DFT results

Q: What does r²SCAN give for C8 Sb2 Zr9 in P-6m2, hexagonal?
A: The calculated band gap is 0.00 eV.